Calculated properties

DFT-PBEsol predicts that the band of the skeletal bend at C bonded to four Si (mixed with the motion of the slab's own bonds; symmetric Si-C stretch of C bonded to four Si; one mode per cell) at the reacting site after the step SiH2Cl2(g) → SiHCl2* + H* (at the two atoms of one dimer (bare Si and bare C)) on clean Si(001)-(2×1) surface (cell area 2.4 nm²) (remark: the product may have lower forms) has a harmonic wavenumber of 576 cm-1.

r2SCAN+rVV10 predicts that the band of the N-C stretch of CH3 bonded to N (mixed with the C-C stretch of CH3 bonded to C; the lower in wavenumber of 2 such; one mode per cell) at the reacting site after the step N-H* + Hf(NEtMe)4 → N-Hf(NEtMe)3* + HNEtMe on α-cristobalite SiO2(101) with 4.9 NH2 per nm² (1.6 nm² cell) (remark: such values missed their lab check in r2SCAN+rVV10; one of several forms of this termination; the product may have lower forms) has a harmonic wavenumber of 987 cm-1.

r2SCAN+rVV10 gives a gain peak (mostly the twist of NH2 bonded to two Si; the higher in wavenumber of 2 such) in the infrared difference spectrum (after less before, reacting groups only, field normal to the surface, 20 cm-1 line width) of the step N-MoF5* + NH3 → N-MoF4(NH2)* + HF (earlier: MoF6 binds at N-H and loses F as HF; one surface proton had also moved) on β-Si3N4(0001) with 6.0 NH2 and 6.0 NH per nm² (1.5 nm² cell) (remark: such values missed their lab check in r2SCAN+rVV10; the product may have lower forms) a harmonic wavenumber of 1129 cm-1.

DFT (r2SCAN) gives a nearest-neighbor H_i–Ca_Al pair in alpha-aluminum oxide (charge 0, C1 symmetry, local vibrational mode: the 2nd highest of 2, a bend or wag of H across its bond to O) a harmonic wavenumber of 1202 cm-1.

DFT (r2SCAN) predicts that a nearest-neighbor C_i–C_i pair in 4H-silicon carbide (4H polytype, charge +2, Cs symmetry, local vibrational mode: the 3rd highest of 4) has a harmonic wavenumber of 1115 cm-1 and a harmonic wavenumber (¹³C in place of ¹²C at both of the defect's C) of 1101 cm-1.

ωB97X-D3(BJ) gives gaseous ZnHBr⁺ (doublet, cation of: bromohydridozinc) a harmonic wavenumber (mode 1 of 4 in ascending order) of 210 cm-1, a harmonic wavenumber (mode 2 of 4 in ascending order) of 296 cm-1, a harmonic wavenumber (mode 3 of 4 in ascending order) of 323 cm-1 and a harmonic wavenumber (mode 4 of 4 in ascending order) of 2053 cm-1.

DFT (r2SCAN) predicts that Mg on Hf's site next to interstitial H in monoclinic HfO2 (P21/c) (charge -1, C1 symmetry, local vibrational mode: the highest of 3, mainly a stretch of O-H) (remark: rough, as the stretch pulls hard on its neighbours) has a harmonic wavenumber of 3172 cm-1, a harmonic wavenumber (D in place of the defect's H) of 2313 cm-1 and a harmonic wavenumber (¹⁸O in place of ¹⁶O at an O 0.99 Å from the defect's H) of 3161 cm-1.

ωB97X-D3(BJ) gives gaseous BaH2 (name: barium dihydride) a harmonic wavenumber (mode 1 of 3 in ascending order) of 376 cm-1, a harmonic wavenumber (mode 2 of 3 in ascending order) of 1093 cm-1 and a harmonic wavenumber (mode 3 of 3 in ascending order) of 1170 cm-1.

DFT (r2SCAN) gives interstitial O in wurtzite GaN (P63mc) (charge 0, Cs symmetry, local vibrational mode: the 3rd highest of 3, in a phonon gap) (remark: its lab check passed, but had no case like this) a harmonic wavenumber of 379 cm-1, a harmonic wavenumber (¹⁸O in place of ¹⁶O at the defect's O) of 371 cm-1 and a harmonic wavenumber (¹⁵N in place of ¹⁴N at an N 1.46 Å from the defect's O) of 373 cm-1.

RPBE at r2SCAN's lattice predicts that a nearest-neighbor C_As–As_Ga pair in zinc-blende gallium(III) arsenide (F-43m) (charge -1, C3v symmetry, local vibrational mode: the 2nd highest of 2) (remark: the cell may be too small) has a harmonic wavenumber (64-site cell, one k-point) of 447 cm-1.

DFT (r2SCAN) predicts that a nearest-neighbor H_i–N_S pair in molybdenite (molybdenum disulphide) (P6_3/mmc) (2H polytype, at the measured lattice, charge 0, C3v symmetry, local vibrational mode: the 4th highest of 5, 2-fold degenerate) has a harmonic wavenumber of 533 cm-1, a harmonic wavenumber (D in place of the defect's H) of 494 cm-1 and a harmonic wavenumber (¹⁵N in place of ¹⁴N at the defect's N) of 519 cm-1.

ωB97X-D3(BJ) predicts that gaseous CBrI (name: bromoiodomethylene) has a harmonic wavenumber (mode 1 of 3 in ascending order) of 163 cm-1, a harmonic wavenumber (mode 2 of 3 in ascending order) of 552 cm-1 and a harmonic wavenumber (mode 3 of 3 in ascending order) of 699 cm-1.

rev-vdW-DF2 predicts that the band of the umbrella of CH3 bonded to Si (mixed with the umbrella of CH3 bonded to Al and Si; 2 modes per cell) at the reacting site after the step SiMe3(NMe2) → SiMe3* + NMe2* on bare AlN(10-10) (cell area 0.9 nm²) (remark: the product may have lower forms) has a harmonic wavenumber (intensity-weighted mean) of 1233 cm-1.

ωB97X-D3(BJ) gives gaseous PCl2 (name: phosphorus dichloride) a harmonic wavenumber (mode 1 of 3 in ascending order) of 215 cm-1, a harmonic wavenumber (mode 2 of 3 in ascending order) of 539 cm-1 and a harmonic wavenumber (mode 3 of 3 in ascending order) of 551 cm-1.

ωB97X-D3(BJ) predicts that gaseous MnCl3⁻ (sextet, anion of: manganese trichloride) has a harmonic wavenumber (mode 1 of 6 in ascending order) of 86 cm-1, a harmonic wavenumber (mode 2 of 6 in ascending order) of 86 cm-1, a harmonic wavenumber (mode 3 of 6 in ascending order) of 108 cm-1, a harmonic wavenumber (mode 4 of 6 in ascending order) of 282 cm-1, a harmonic wavenumber (mode 5 of 6 in ascending order) of 354 cm-1 and a harmonic wavenumber (mode 6 of 6 in ascending order) of 354 cm-1.

hybrid DFT (HSE06) gives a nearest-neighbor O_i–S_Ge pair in diamond-cubic germanium (Fd-3m) (at the measured lattice, charge 0, C1 symmetry, local vibrational mode: the highest of 4, an asymmetric Ge-O-Ge stretch) a harmonic wavenumber (64-site cell, one k-point) of 860 cm-1.